Simulation summary

Within r²SCAN, FeB-type TiSi (space group Pnma) (+2.4% biaxial strain in the (001) plane) is found to have a maximum first-shell bond length around titanium of 2.771 Å and a perpendicular strain ε⊥ along the (001) normal of -1.180 %.

Zr3SiO4 (space group No. 44) was studied in r²SCAN (remark: doubtful: it includes the strain energy of another functional's geometry), where its formation enthalpy equals -2.27 eV atom⁻¹.